Calculations on gaseous RuH2Cl2 with ωB97X-D3(BJ) yield a dipole moment of 0.47 D.
Calculations on the reactant-side complex on the gas-phase abstraction pathway from Ga(C₂H₅)₃ + Br to Ga(C₂H₄)(C₂H₅)₂ + HBr (doublet) with ωB97M-V//ωB97X-D3(BJ) (remark: not checked against measurements) yield an enthalpy at 298 K relative to the separated reactants of -144.2 kJ/mol.